First-principles data

DFT (r2SCAN) gives tetragonal SnPb4S2Te3 (I4mm) (remark: doubtful: the gap is so narrow that the bands may be inverted) an electron band mass of 0.31 m₀.
DFT (r2SCAN) predicts that trigonal BaFeSeO6 (P312) (remark: doubtful) has an electron band mass of 5.48 m₀.